When trigonal ZnS (zinc sulphide) [#156] is calculated with GGA-PBE, the mean electron effective mass is 0.17 m_e. In the lab, ZnS (hexagonal (C6v)) shows an electron mass of 0.28 m_e (single crystal).